First-principles data

SiOH* → OH* + Si* step on the Si-terminated Mo5Si3(110) slab / optB88-vdW//rev-vdW-DF2 (remark: not checked against measurements) / reaction energy (each species adsorbed separately) 0.41 eV
W(110) with a terrace F density of 0.9 per nm², etch step *WO + *F → WOF(g) (the W is an adatom, and takes F from the terrace), cell area 1.13 nm² / RPBE//r2SCAN+rVV10 (remark: not checked against measurements) / reaction energy (to the adsorbed products, before desorption) -1.26 eV
the reaction CH3CHCH* → CH2CHCH* + H* on Al-terminated θ-CuAl2(001) / r2SCAN+rVV10//rev-vdW-DF2 (remark: not checked against measurements) / reaction energy (each species adsorbed separately) 0.55 eV
surface dissociation step CH2CC* + * → CHCC* + H* on Ni/Si-terminated NiSi(111) / RPBE//rev-vdW-DF2 (remark: not checked against measurements) / reaction energy (each species adsorbed separately) -0.20 eV
Si3N4 in non-crystalline form, reaction Si-N + H2S → Si-SH + H-N of one molecule with one Si-N bond, for cleavage of one 1.65 Å bond chosen for its low transition- and final-state energies, with attack on Si bound to 4 N and the leaving N bridging 3 Si at 118° and 132° to the cleaved bond / r2SCAN+rVV10 (remark: this method missed its lab check on reaction energies; a learned potential made the glass; the molecule splits at another bond first; the attacked bond doesn't fully break) / reaction energy (from the free gas and the empty glass, negative if favourable) 0.36 eV
Ti(0001) with a terrace I density of 0.8 per nm², etch step *TiI2 + *I → TiI3(g) (the Ti is an adatom, and takes I from the terrace), cell area 1.19 nm² / RPBE//r2SCAN+rVV10 (remark: not checked against measurements; its electronic state is in doubt; r2SCAN+rVV10's magnetism here may be an artefact; the open-shell product is less sure) / reaction energy (to the separated products) 4.19 eV / desorption energy of the gaseous product 4.07 eV
CH2CHNH2(a) → CHCHNH2(a) + H(a) on the Si-terminated (111) face of NiSi2 / RPBE//rev-vdW-DF2 (remark: not checked against measurements) / reaction energy (each species adsorbed separately) -0.06 eV
bare (0001) surface of α-Al2O3, etch step *OH + *OH → *O + H2O(g) (H2O forming from OH and a neighbouring OH; once the site has reacted with 2 HBr), in-plane cell area of 1.37 nm² / RPBE//r2SCAN+rVV10 (remark: not checked against measurements; the initial surface may have a lower form; the product is barely a minimum) / reaction energy (to the adsorbed products, before desorption) 1.09 eV
Al(C2H5)2F* dissociation into Al(C2H5)F* and C2H5* on the Al/Co-terminated CoAl(110) surface / r2SCAN+rVV10//rev-vdW-DF2 (remark: this method puts whole depositions too far uphill; the slab's lower magnetic state isn't used) / reaction energy (each species adsorbed separately) -0.42 eV
the reaction SiHCH3* → CH3* + SiH* on Si-terminated NbSi2(10-12) / RPBE//rev-vdW-DF2 (remark: not checked against measurements) / reaction energy (each species adsorbed separately) -0.04 eV
reaction Ru(dmbd)* → Ru* + dmbd* on Ru(0001), dmbd: 2,3-dimethylbutadiene / rev-vdW-DF2 (remark: this method puts whole depositions too far uphill) / reaction energy (each species adsorbed separately) -0.15 eV
pristine C54-TiSi2(001), reaction Hf(OtBu)4 → C16H35HfO4* + H* (by C-H scission; Hf(OtBu)4 = tetrakis(tert-butoxo)hafnium), supercell area of 1.57 nm² / optB88-vdW//r2SCAN+rVV10 (remark: not checked against measurements; the slab has a lower form) / reaction energy (from the separated reactants to the adsorbed products) -2.83 eV
amorphous SiO2 with 4.1 Si-CH3 per nm², reaction RuO4 → RuO4* (with its Ru=O added across a bond of the surface's Si, which opens), 1.45 nm² cell / optB88-vdW//r2SCAN+rVV10 (remark: not checked against measurements; may include the release of crowding strain; one patch of a glass that a learned potential made; the slab may have a lower form) / reaction energy (from the separated reactants to the adsorbed products) 0.35 eV
surface reaction SiH4(ads) + Cl(ads) → SiH3(ads) + HCl(ads) on Mo(110) bearing 8.9 preadsorbed Cl per nm², A = 1.12 nm² / optB88-vdW//rev-vdW-DF2 (remark: not checked against measurements; an adsorbed state may be short-lived; it may split as it lands; the layer rearranges into a higher form than its reference, and a lower one may exist) / reaction energy (each species adsorbed separately) 0.93 eV
MoO(NH2)Cl* → MoO(HCl)(NH)* on the Mo/N-terminated β-Mo2N(001) surface / rev-vdW-DF2 (remark: this method puts whole depositions too far uphill) / reaction energy (each species adsorbed separately) 1.85 eV
elementary step Al(N(CH3)2)3* + TiBr4* → Al(N(CH3)2)3Br* + TiBr3* over Al3Ti(110) with Al termination / RPBE//rev-vdW-DF2 (remark: this method puts whole depositions too far uphill; the program warned about an electronic state) / reaction energy (each species adsorbed separately) 0.51 eV
Al(CH3CH(CH2)CH3)(acac)* → Al(acac)* + CH3CH(CH2)CH3* on the Al/Sc-terminated Al3Sc(111) surface, acac: acetylacetonate / optB88-vdW//rev-vdW-DF2 (remark: this method puts whole depositions too far uphill) / reaction energy (each species adsorbed separately) 0.62 eV
the reaction SiClOC(CH3)(CHC(CH3)(O))* → SiOC(CH3)(CHC(CH3)(O))* + Cl* on Si-terminated CoSi2(111) / rev-vdW-DF2 (remark: not checked against measurements) / reaction energy (each species adsorbed separately) 0.51 eV
SiF2I2* ⟶ SiF2I* + I* at the Ni-terminated (100) facet of δ-phase Ni2Si (lattice constants b < a < c) / optB88-vdW//rev-vdW-DF2 (remark: not checked against measurements; a bond is so stretched that an adsorbate may be little more than its pieces) / reaction energy (each species adsorbed separately) -1.85 eV
the reaction SiCl3N(CH3)2* → SiCl2N(CH3)2* + Cl* on Si-terminated PtSi(011) (axes b < a < c) / optB88-vdW//rev-vdW-DF2 (remark: not checked against measurements) / reaction energy (each species adsorbed separately) -1.42 eV
scission of surface-bound CHCC into surface-bound CHC and a carbon adatom on Ir(211) / RPBE//rev-vdW-DF2 (remark: not checked against measurements) / reaction energy (each species adsorbed separately) -0.62 eV
reaction C2H6* → 2 CH3* on N-terminated ε-TaN(10-11) / r2SCAN+rVV10//rev-vdW-DF2 (remark: not checked against measurements) / reaction energy (each species adsorbed separately) -0.90 eV
OH-terminated amorphous TiO2 (4.1 OH nm⁻²), reaction O-H* + MoO2Cl2 → O-MoO2Cl* + HCl at a full inhibitor layer of acetylacetone (enol) (bound by Hacac + OH* → C5H7O2* + H2O; 2.0 per nm²), less one molecule per cell,, supercell area of 1.46 nm² / optB88-vdW//r2SCAN+rVV10 (remark: not checked against measurements; one patch of a glass that a learned potential made) / reaction energy (from the separated reactants to the separated products) -0.41 eV
CoH(PF3)2* → Co(PF3)2* + H* on Co(0001) / optB88-vdW//rev-vdW-DF2 (remark: this method puts whole depositions too far uphill; a bond is so stretched that an adsorbate may be little more than its pieces; a ligand is bound by another atom than usual) / reaction energy (each species adsorbed separately) -0.32 eV
the reaction SiC* → C* + Si* on Si-terminated Mo3Si(110) / optB88-vdW//rev-vdW-DF2 (remark: not checked against measurements) / reaction energy (each species adsorbed separately) 0.51 eV
disordered RuO2 layer on Ru(0001), with 3.8 OH per nm² (a model of ruthenium's native oxide), reaction [C6H6N]* + Ru(tmm)(CO)3 → [C6H6N]Ru(tmm)(CO)2* + CO (Ru(tmm)(CO)3 = tricarbonyl(trimethylenemethane)ruthenium) at a full inhibitor layer of aniline (bound by aniline + OH* → C6H6N* + H2O; 3.8 per nm²), less one molecule per cell,, 1.57 nm² cell / optB88-vdW//r2SCAN+rVV10 (remark: not checked against measurements; a spectator ligand has slipped on or left its metal; its electronic state is in doubt; one patch of a glass that a learned potential made) / reaction energy (from the separated reactants to the separated products) 1.33 eV
clean Sb-terminated Ge(001)-(2×1), reaction 2 Sb (top layer) → Sb2(g) + a dimer vacancy (desorption of a group V dimer) at the two atoms of one dimer (bare Sb and bare Sb), surface supercell of 2.56 nm² / rev-vdW-DF2//r2SCAN+rVV10 (remark: not checked against measurements; for the first to leave a perfect terrace) / reaction energy (to the separated products) 4.23 eV
otherwise H-covered Si(001)-2×1, with one C atom in the nearest like top site that isn't bonded to the site, reaction Cl* + H* → HCl(g) (recombinative desorption) at the two atoms of one dimer (Si-Cl and Si-H), 2.36 nm² cell / rev-vdW-DF2//r2SCAN+rVV10 (remark: not checked against measurements) / reaction energy (to the separated products) 2.79 eV / reaction energy (to the adsorbed products, before desorption) 2.53 eV / desorption energy of the gaseous product 0.26 eV
Si(100)(2×1)-F, one F atop each dimer atom, etch step (*Ge)2SiF2 + F(g) → (*Ge)SiF3 + *Ge• (F• breaking the Si-Ge back bond, from the Si side; once the site has reacted with 1 F2; Ge in place of three of the site's Si neighbours), cell area 1.18 nm² / HSE06-D3(BJ)//r2SCAN+rVV10 with a CCSD(T) cluster correction (remark: not checked against measurements; the path was followed in a higher electronic state) / reaction energy (from the separated reactants to the product) -4.06 eV
the reaction SiHBr3* → SiHBr2* + Br* on Si-terminated TiSi(210) (axes b < c < a) / optB88-vdW//rev-vdW-DF2 (remark: not checked against measurements) / reaction energy (each species adsorbed separately) -0.78 eV
elementary step CH2CNC* + * → CH2C* + CN* on Rh(111) / r2SCAN+rVV10//rev-vdW-DF2 (remark: not checked against measurements; the slab's lower magnetic state isn't used) / reaction energy (each species adsorbed separately) -0.56 eV
the reaction CH2N* → HCN* + H* on N/Ti-terminated TiN(100) / rev-vdW-DF2 (remark: not checked against measurements) / reaction energy (each species adsorbed separately) 0.97 eV